Simulation summary

[r²SCAN+rVV10] C₁₆H₁₄I₂N₂ (#14): average Bader volume of C = 10.2 Å³, average Bader volume of H = 6.8 Å³, average Bader volume of N = 14.8 Å³, average Bader volume of I = 45.5 Å³
[r²SCAN] Sr₃Ru₂Sn₇ intermetallic (#65): Ru 4d PDOS per atom integrated over occupied states = 7.7, E_F-referenced center of mass of the occupied Ru 4d partial DOS = -2.04 eV, Sn 5s PDOS per atom integrated over occupied states = 1.5, E_F-referenced center of mass of the occupied Sn 5s partial DOS = -7.31 eV, Sn 5p PDOS per atom integrated over occupied states = 2.8, E_F-referenced center of mass of the occupied Sn 5p partial DOS = -2.46 eV